Simulation summary

* bis(1-dimethylamino-2-propoxo)nickel adsorbed on α-cristobalite SiO2(101) with 4.9 single silanols per nm², coverage 0.61 per nm², intact: HSE06-D3//r2SCAN+rVV10 (remark: the same calculation in r2SCAN+rVV10 missed its lab check) E<sub>ads</sub> (negative for stable adsorption) -1.86 eV